HgWS$_{2}$ (No. 187), compare: mixture by RPBE against the same mixture relaxed again → energy in RPBE above the mixture of its competing phases 61 meV per atom
KLiLu2O4 (R3m), compare: mixture by RPBE against the same mixture relaxed again → energy in RPBE above the mixture of its competing phases 31 meV per atom